First-principles data

fluorinated anatase TiO2(101), with 5.2 terminal F and 5.2 bridging F per nm², Cl atom (in Cl2MoO2; bonded to Mo; one of 2 alike) of reacted MoO2Cl2 (turned into Cl2FMoO2 (with F from the slab, on F and Ti)), coverage 0.86 per nm² | HSE06 ΔSCF on r2SCAN+rVV10 geometries (remark: not checked against measurements; other products may be lower) | Cl 2p3/2 core-electron binding energy shift (ΔCEBE) relative to Cl bound to Mo in an isolated MoO2Cl2 molecule -0.99 eV
Rh(111) (clean surface), Cl atom (bonded to 3 Rh of the surface) of the adsorbed product of the step WCl5 → WCl4* + Cl*, coverage 1.01 per nm² | RPBE ΔSCF on r2SCAN+rVV10 geometries (remark: not checked against measurements; the product may have lower forms) | ΔBE(Cl 2p3/2) vs. Cl bonded to H in HCl(g) (adsorbate-free surface work function Φ added) -3.81 eV
bare Ru(0001), Cl atom (bonded to Ta) of intact adsorbed TaCl5, coverage 0.99 per nm² | RPBE ΔSCF on r2SCAN+rVV10 geometries (remark: not checked against measurements; a charge-transfer final state, so the main line may lie higher) | ΔE_B(Cl 2p3/2) + Φ(adsorbate-free surface), relative to the average over 5 Cl bonded to Ta in gaseous TaCl5 -3.17 eV
Pt(111) (clean surface), Cl atom (bonded to 3 Pt of the surface) of the adsorbed product of the step TiCl4 → TiCl3* + Cl*, coverage 0.94 per nm² | r2SCAN ΔSCF on r2SCAN+rVV10 geometries (remark: not checked against measurements; the program warned about the relaxation's electronic state; the product may have lower forms) | ΔBE(Cl 2p3/2) vs. Cl bonded to Ti in TiCl4(g) (adsorbate-free surface work function Φ added) -1.83 eV | Cl 2p3/2 BE shift, initial-state part (adsorbate-free surface WF added, reference: Cl bonded to Ti in gas-phase TiCl4) 1.38 eV | electronic relaxation part of the work-function-corrected chlorine 2p3/2 XPS shift vs. Cl attached to Ti in TiCl4 vapour (Φ of the adsorbate-free surface added) -3.21 eV